| crystal | case | functional | remark | result |
|---|---|---|---|---|
| Zr(N(CH3)2)4/SiH3Cl thermal ALD of ZrSi2 on the Si-terminated ZrSi2(021) surface (axes c < a < b) | doses: 10 Pa for 2 s then 100 Pa for 10 s, with 5 s purges | a mean-field microkinetic model on rev-vdW-DF2 (worse than guessing on published processes) | this model missed its lab check; growth from the precursor alone may be false; the model has no sink for the precursor's carbon, so any that stays limits growth; saturation is unsure, as dense layers rebuild the surface; unlimited, CVD-like growth from an endless supply of gas, off the film's composition, with solid C favoured; not yet steady | net Si GPC at 200 °C 0.17 atoms/nm²; net Zr GPC at 200 °C 0.17 atoms/nm² |
| thermal ALD of TiSi2 on Si-terminated C49-TiSi2(021) (axes a < c < b) from Ti(CH3)2Cp2, then SiH3CH3 | doses: 10 Pa for 2 s then 100 Pa for 10 s, with 5 s purges | a mean-field microkinetic model on optB88-vdW//rev-vdW-DF2 (worse than guessing on published processes) | this model missed its lab check; the model has no sink for the precursor's carbon, so any that stays limits growth; no growth of TiSi2, with solid SiC favoured; that may be false, as this functional puts deposition too far uphill | net Si GPC at 100 °C 0.00 atoms/nm²; net Ti GPC at 100 °C 0.00 atoms/nm²; net Si GPC at 300 °C 0.00 atoms/nm²; net Ti GPC at 300 °C 0.00 atoms/nm²; net Si GPC at 400 °C 0.00 atoms/nm²; net Ti GPC at 400 °C 0.00 atoms/nm² |
| thermal ALD process Ti(CH3CH(CH3)O)4 → SiH2Cl2 for Ti5Si3 on Ti5Si3(0001) with mixed Si/Ti termination | doses: 10 Pa for 2 s then 100 Pa for 10 s, with 5 s purges | a mean-field microkinetic model on r²SCAN+rVV10//rev-vdW-DF2 (worse than guessing on published processes) | this model missed its lab check; the model has no sink for the precursor's carbon, so any that stays limits growth; some by-products' volatility is assumed; etching, with solid SiO2 favoured; that may be false, as this functional puts deposition too far uphill; the amount may depend on the film's assumed reach | net Si GPC at 400 °C -2.8 atoms/nm²; net Ti GPC at 400 °C -4.6 atoms/nm² |
| TiI4/SiH3CH3 thermal ALD process for TiSi on Si-terminated TiSi(210) (b < c < a setting) | doses: 10 Pa for 2 s then 100 Pa for 10 s, with 5 s purges | a mean-field microkinetic model on optB88-vdW//rev-vdW-DF2 (worse than guessing on published processes) | this model missed its lab check; saturation is unsure, as dense layers rebuild the surface; no growth of TiSi, with solid C favoured; that may be false, as this functional puts deposition too far uphill | net Si GPC at 400 °C 0.00 atoms/nm²; net Ti GPC at 400 °C 0.00 atoms/nm² |